1. a single Rh adatom at a close-packed step of Ag(100): r2SCAN+rVV10 (remark: the adatom is metastable, as it's lower once it enters or rearranges the surface) distance to the nearest Ag atom (at the step's foot) 2.63 Å, Bader charge (at the step's foot) -0.20 e, magnitude of its Hirshfeld spin moment (at the step's foot) 0.24 μB